Computed values

We ran DFT-r2SCAN on orthorhombic CsHg<sub>2</sub> in #74 and found that its modulus of the mercury nuclear quadrupole coupling e²Qq/h is 87.3 MHz and its highest Hg NQR frequency is 48.6 MHz. When orthorhombic manganese(III) arsenate (MnAsO<sub>4</sub>) in #65 is calculated with r2SCAN with spin–orbit coupling, the orbital moment of Mn with magnetisation in the [1 −0.01 0] direction is -0.002 μ_B. When tetragonal Zr<sub>2</sub>FeAu in #123 is calculated with DFT-r2SCAN, the V<sub>zz</sub> at the Au nucleus is -16.1 ×10²¹ V/m², the asymmetry parameter η of the Au EFG tensor is 0.00, the modulus of the gold nuclear quadrupole coupling e²Qq/h is 213 MHz and the highest Au NQR frequency is 106 MHz. We ran r2SCAN with spin–orbit coupling on TaMnNiPt in Pmmm and found that its Pt orbital moment for magnetization along the b axis is 0.013 μ_B. We ran DFT-r2SCAN on monoclinic MgRh<sub>3</sub>O<sub>6</sub> in #10 and found that its Θ<sub>CW</sub> is 60 K. When KNa(O2)2 in P2/c is calculated with DFT-r2SCAN, the conduction-band effective mass is 16.00 m_e. When Au-197 Moessbauer spectrometry of rhombohedral LaAuAl<sub>4</sub>Ge<sub>2</sub> in #166 is calculated with DFT-r2SCAN, the Au quadrupole splitting is 0.62 mm/s, the V<sub>zz</sub> at the Au nucleus is 5.86 ×10²¹ V/m² and the asymmetry parameter η of the Au EFG tensor is 0.00. When V on Al's site in AlVO4 in I-4 (in the growth that favours it most) is calculated with r2SCAN with HSE06 band edges (remark: further charges may be stable), the formation energy in the +2 charge state with the Fermi level at the valence band maximum is -3.77 eV, the formation energy in the +1 charge state with the Fermi level at the valence band maximum is -2.00 eV and the formation energy in the 0 charge state with the Fermi level at the valence band maximum is 0.89 eV. We ran r2SCAN+rVV10 with HSE06 band edges on the cubic PbSe (110)/tetragonal CuAlS<sub>2</sub> (110) interface (remark: this method missed its lab check) and found that its conduction band offset ΔE<sub>c</sub> (positive if lower in CuAlS<sub>2</sub>) is -2.44 eV. When a Ga self-interstitial in monoclinic In<sub>7</sub>GaO<sub>12</sub> in #15 (in the growth that favours it most) is calculated with r2SCAN with HSE06 band edges (remark: further charges may be stable), the formation energy (E<sub>F</sub> = E<sub>g</sub>/2) is -0.21 eV. When a Hf dopant on a Lu site in monoclinic Lu(SeO<sub>3</sub>)F in #11 (in the growth that favours it most) is calculated with r2SCAN with HSE06 band edges, the formation energy (E<sub>F</sub> = E<sub>g</sub>/2) is 1.12 eV. When Au-197 Moessbauer spectrometry of orthorhombic Pd<sub>6</sub>Ag<sub>2</sub>Au in #69 is calculated with DFT-r2SCAN, the Au quadrupole splitting is -0.32 mm/s, the V<sub>zz</sub> at the Au nucleus is -2.94 ×10²¹ V/m² and the asymmetry parameter η of the Au EFG tensor is 0.41. When rhombohedral GaGeS in #166 is calculated with HSE06 with spin–orbit coupling, the intrinsic S<sub>aa</sub>(300 K) is 63 μV/K and the S<sub>c</sub> (undoped, 300 K) is -1226 μV/K. We ran r2SCAN+U+rVV10 on triclinic TlSrFe<sub>2</sub>Br<sub>8</sub> in #1 and found that its calculated smallest valence-to-conduction band separation at the same k-point is 0.98 eV. We ran GW (G₀W₀@HSE06) on tetragonal AgCuHgSnSe<sub>4</sub> in #82 and found that its calculated smallest valence-to-conduction band separation at the same k-point is 0.39 eV. We ran r2SCAN with spin–orbit coupling on VAu2Zn in P4/mmm and found that its V orbital magnetic moment (spin quantization axis along c) is 0.011 μ_B and its vanadium orbital moment m<sub>orb</sub> for S ∥ a is 0.005 μ_B.